PBE+D3(BJ) run on Sn2S3Se (Cm), sheet, 3 layers finished: cleaving energy = 0.3 J/m2
PBE+D3(BJ) run on Sb2STe2 (R3m), sheet, 3 layers finished: cleaving energy = 0.6 J/m2
PBE+D3(BJ) run on Sb2SeTe2 (R3m), atomically thin sheet, number of layers: 2 finished: cleaving energy = 0.5 J/m2
DFT (LDA) run on GeSSe (P3m1), atomically thin sheet, number of layers: 2 finished: cleaving energy = 0.2 J/m2
MACE-MPA-0+D3(BJ) (machine-learned potential) run on MgSn5O6 (Pmm2), atomically thin sheet, 1 monolayer finished: cleaving energy = 0.6 J/m2
PBE+D3(BJ) run on GaS (R-3m), atomically thin sheet, number of layers: 2 finished: cleaving energy = 0.3 J/m2
PBE+D3(BJ) run on Hf2N2ClBr (R3m), atomically thin sheet, number of layers: 2 finished: cleaving energy = 0.3 J/m2
SevenNet-0+D3(BJ) (machine-learned potential) run on Sb2S3 (Pnma), atomically thin sheet, 1 monolayer finished: cleaving energy = 0.5 J/m2